When the •Ge≡Ge3 defect near the SiO2/Ge(001) interface (0.7 Å into the Ge from interface 1, total charge 0, reaction: Ge• + HCl → Ge-Cl + H) is calculated with r2SCAN (remark: one path at one site in one model; the released atom ends up bonded, not free; an end point may not be fully relaxed; not checked against measurements), the energy of the final state relative to the neutral dangling bond alone and HCl in the gas is 0.25 eV.